DFT results

[r2SCAN+rVV10] Si(100)-(2×1), with one H on each dimer atom, reaction Si-H* + Si(nPr)(OMe)3 → Si-Si(nPr)(OMe)2* + MeOH (ligand exchange on a hydrogen-ended surface), 1.18 nm² cell: bond distance of the new Si-Si bond in the product state = 2.36 Å